DFT results

With DD-r²SCAN, we obtain for Ge on Si's site next to interstitial Cu in α-quartz SiO2 (P3221) (in its lowest form at each charge) (remark: not checked against measurements) a relaxation volume (charge state +2, electron reservoir at the VBM) of 3.2 Å3 and a relaxation volume in charge state +2 with the Fermi level at the conduction band minimum of 44.6 Å3.

Calculations on Mg at the B position adjacent to a N vacancy (Mg_{B}–V_{N}) in c-BN (most stable configuration of each charge state) with r2SCAN (remark: not checked against measurements) yield a relaxation volume (charge state -1, electron reservoir at the VBM) of 6.2 Å3, a relaxation volume in charge state -1 with the Fermi level at the conduction band minimum of 5.7 Å3, a biaxial strain coefficient of the defect formation energy ((001) plane, tensile positive), lowest value over all orientations, charge state -1, Fermi energy at the valence-band edge of -296 meV/%, a maximum dE_f/dε over defect orientations for biaxial tensile strain in the (001) plane, q = -1, EF at the VBM of -126 meV/%, a lowest slope of formation energy vs. tensile strain among defect orientations, uniaxial stress along [110], charge -1, Fermi level at the valence band maximum of -207 meV/% and a formation energy change per unit tensile strain under [110] uniaxial stress, highest value over orientations, q = -1, EF at the valence band maximum of -45 meV/%.

Calculations on Cd at the Ga position adjacent to Mg at the Ga position (Cd_{Ga}–Mg_{Ga}) in hexagonal GaN (most stable configuration of each charge state) with DD-r²SCAN (remark: not checked against measurements) yield a relaxation volume (charge state -1, electron reservoir at the VBM) of 11.8 Å3, a relaxation volume in charge state -1 with the Fermi level at the conduction band minimum of 5.8 Å3, a strain derivative of the defect formation energy, dE_f/dε, for biaxial tension in the (001) plane, q = -1, EF at the VBM of -275 meV/% and a dE_f/dε (uniaxial stress ∥ [100], tensile ε > 0, q = -1, EF = E_VBM) of -92 meV/%.

With DD-r²SCAN, we obtain for Ti at the Mg position adjacent to a Mg vacancy (Ti_{Mg}–V_{Mg}) in MgO (Fm-3m, no. 225) (most stable configuration of each charge state) (remark: not checked against measurements) an Ω_rel at q = 0 of 1.0 Å3, a minimum dE_f/dε over defect orientations for biaxial tensile strain in the (001) plane, charge state 0 of -26 meV/%, a biaxial strain coefficient of the defect formation energy ((001) plane, tensile positive), highest value over all orientations, charge state 0 of 7 meV/%, a lowest slope of formation energy vs. tensile strain among defect orientations, uniaxial stress along [110], charge 0 of -12 meV/% and a dE_f/dε for uniaxial stress ∥ [110] (ε > 0 in tension, q = 0, max. over orientations) of 12 meV/%.